First-principles data

Cs3Li3Sb2 (space group R-3m, rhombohedral) was studied in HSE, where its D_calc equals 3.446 g cm⁻³, its mean distance to the closest neighbouring atom equals 3.171 angstrom, its unit cell dimension a equals 6.786 angstrom, its cell parameter along the c axis equals 24.03 angstrom and its average distance from the Sb site to its 3 nearest neighbors equals 2.682 angstrom.

SrPtH4 (space group Immm, orthorhombic) was studied in SevenNet-0 (machine-learned potential), where its formation energy from the elements equals -0.5 eV/atom.